Simulation summary

We ran harmonic transition-state theory on RPBE//rev-vdW-DF2 on the loss of one H atom from adsorbed Ru(C2H5) to the Ru(10-15) surface, leaving Ru(C2H4)* and H* (remark: the barrier may be too low, as DFT didn't follow the whole path) and found that its log10(k1/s⁻¹), forward step, T = 200 °C is 12.9, its log10(k1/s⁻¹), forward step, T = 300 °C is 13.1, its log10(k1/s⁻¹), forward step, T = 400 °C is 13.1 and its base-10 logarithm of the per-site reverse rate constant in s⁻¹ at 300 °C and unit coverages is 8.8. We ran harmonic transition-state theory on r2SCAN+rVV10//rev-vdW-DF2 on the reaction Mo(C6H6)2* + O* → Mo(C6H6)* + cyclo[CH(O)CHCHCHCHCH]* on Mo(321) (remark: the same calculation in rev-vdW-DF2 missed its lab check on barriers; a much lower path may exist; only an estimate, as no saddle converged) and found that its log10 of the forward rate coefficient in s⁻¹ per surface site at 200 °C, for unit coverages of the reactants is -9.5, its log10 of the forward rate coefficient in s⁻¹ per surface site at 300 °C, for unit coverages of the reactants is -5.5, its log10 of the forward rate coefficient in s⁻¹ per surface site at 400 °C, for unit coverages of the reactants is -2.7 and its base-10 logarithm of the per-site reverse rate constant in s⁻¹ at 300 °C and unit coverages is -1.2. When the loss of one N atom from adsorbed HCN to the Rh(111) surface, leaving CH* and N* is calculated with harmonic transition-state theory on optB88-vdW//rev-vdW-DF2 (remark: the same calculation in rev-vdW-DF2 missed its lab check on barriers), the log10(k1/s⁻¹), forward step, T = 200 °C is 3.3, the log10(k1/s⁻¹), forward step, T = 300 °C is 4.9, the log10(k1/s⁻¹), forward step, T = 400 °C is 6.1, the base-10 logarithm of the per-site reverse rate constant in s⁻¹ at 300 °C and unit coverages is -0.7 and the log10 of the reactive sticking coefficient at 300 °C is -0.2.